First-principles data

Q: What does RPBE give for the (11-20) surface of CuPt-ordered InGaAs2 in R3m (6.2 Å film)?
A: The electron affinity χ is 4.4 eV.